Computed values

rhombohedral Al1 Cu1 Ni1 Sr1 (space group R3m, No. 160)
functional: PET-OMat-S (machine-learned potential)
shear modulus (Hill average): 27.22 GPa
Young's modulus (Hill average): 70.83 GPa
elastic constant C11: 131.7 GPa
elastic constant C12: 54.45 GPa
elastic constant C13: 23.67 GPa
elastic constant C33: 87.88 GPa

LaIrNi (space group Imma)
functional: MACE-MPA-0 (machine-learned potential)
shear modulus (Hill average): 38.10 GPa
Young's modulus (Hill average): 104.5 GPa
Poisson's ratio (Hill average): 0.372
longitudinal speed of sound in a polycrystal: 3.943 km/s
transverse speed of sound in a polycrystal: 1.781 km/s
elastic Debye temperature: 228.3 K

AlB3P3As (space group Pm)
functional: DFT-LDA
shear modulus (Hill average): 100.0 GPa
Young's modulus (Hill average): 240.3 GPa
Poisson's ratio (Hill average): 0.202
Vickers hardness (empirical estimate): 15.10 GPa
longitudinal speed of sound in a polycrystal: 8.872 km/s
transverse speed of sound in a polycrystal: 5.424 km/s

orthorhombic K1 Nb1 S3 (space group Amm2, No. 38)
functional: DFT (PBEsol)
shear modulus (Hill average): 18.35 GPa
Young's modulus (Hill average): 48.54 GPa
Poisson's ratio (Hill average): 0.323
longitudinal speed of sound in a polycrystal: 4.614 km/s
transverse speed of sound in a polycrystal: 2.360 km/s
elastic Debye temperature: 276.7 K